DFT results

We ran r2SCAN on C10H8BrN3O2 in P21/m (remark: doubtful: the k-points may have missed a band edge, or a crossing of bands) and found that its harmonic average of the effective mass of holes over crystal directions is 4.803 m_e.
In experiments on unstrained SnSe (orthorhombic, distorted NaCl, Pnma), the hole mass is 0.15 m_e. We ran r2SCAN on beta-tin selenide in #63 (+3% isotropic strain within the (001) plane) (remark: doubtful: the gap is so narrow that the bands may be inverted) and found that its harmonic average of the effective mass of holes over crystal directions is 0.115 m_e.
When monoclinic ScGaO3 in #15 is calculated with SCAN+rVV10, the harmonic average of the effective mass of holes over crystal directions is 2.281 m_e.
We ran r²SCAN+D3(BJ) on rhombohedral Bi3SbSTe5 in #160 and found that its harmonic average of the effective mass of holes over crystal directions is 0.844 m_e.
We ran SCAN on Sr6TeS4Se in C2/m (at 1 GPa) and found that its harmonic average of the effective mass of holes over crystal directions is 0.536 m_e.
We ran vdW-DF2 on monoclinic C2H4N2S2 in #14 (2 GPa) (remark: doubtful) and found that its harmonic average of the effective mass of holes over crystal directions is 2.426 m_e.
We ran LDA on tetragonal Na2LiSbS4 in #82 (lattice fixed to that of Na2LiSbSe4) and found that its harmonic average of the effective mass of holes over crystal directions is 1.306 m_e.
When monoclinic C14H10Br2 in #14 (1.5 GPa) is calculated with r2SCAN, the harmonic average of the effective mass of holes over crystal directions is 5.122 m_e.